Computed values

the dissociation of adsorbed HCOOH into adsorbed COOH and H on (CH<sub>3</sub>)<sub>3</sub>CN-precovered Mo(321) (3.0 (CH<sub>3</sub>)<sub>3</sub>CN per nm²) (slab cell with a surface area of 1.67 nm²) was studied in rev-vdW-DF2 (remark: this method missed its lab check on clean surfaces' barriers; the layer rearranges into a lower form than its reference; the layer has a lower arrangement that the search missed; counts from the reactant's rearranged layer; the search may have missed a lower arrangement of the layer), where its activation barrier from the adsorbed reactant equals 0.15 eV and its reverse activation barrier from the separately adsorbed products equals 0.91 eV.
Within r2SCAN+rVV10//rev-vdW-DF2, H abstraction from the hfac ligand, Ir(hfac)(CO)<sub>2</sub>* → Ir(CF<sub>3</sub>C(O)CC(CF<sub>3</sub>)O)(CO)<sub>2</sub>* + H*, on NH-covered Ir(111) (5.6 nm⁻²) (1.61 nm² cell, hfac: hexafluoroacetylacetonate) (remark: the same calculation in rev-vdW-DF2 missed its lab check on clean surfaces' barriers; the layer rearranges into a lower form than its reference; the layer has a lower arrangement that the search missed; the barrier may be too high, as the path starts above the reactants' lowest state; counts from the reactant's rearranged layer; the top may be too high, as its layer is in a higher form than the reactant's; the search may have missed a lower arrangement of the layer) is found to have an activation barrier from the adsorbed reactant of 1.76 eV.
the conversion of adsorbed (CH3)2NNH2 to adsorbed CH3N(CH2)NH2 plus adsorbed hydrogen on Ru(0001) covered beforehand by 2.9 TMM per nm² (1.02 nm² cell, tmm: trimethylenemethane) was studied in optB88-vdW//rev-vdW-DF2 (remark: the same calculation in rev-vdW-DF2 missed its lab check on clean surfaces' barriers; the barrier may be too high, as the path starts above the reactants' lowest state), where its activation barrier from the adsorbed reactant equals 1.21 eV, its energy of the transition state relative to the gas-phase reactant equals 0.63 eV and its energy of the transition state less that on the clean surface, both relative to the gas equals 1.78 eV.
Within r2SCAN+rVV10//rev-vdW-DF2, the surface step CH<sub>3</sub>OH* → CH<sub>3</sub>* + OH* on Rh (211) precovered by 1.7 (EtCp) per nm² (slab cell with a surface area of 1.78 nm²) (remark: the same calculation in rev-vdW-DF2 missed its lab check on clean surfaces' barriers; a lower path, on which other bonds change too, may exist; the slab's lower magnetic state isn't used) is found to have an activation barrier from the adsorbed reactant of 1.64 eV, a reverse activation barrier from the separately adsorbed products of 2.73 eV and an energy of the transition state relative to the gas-phase reactant of 0.73 eV.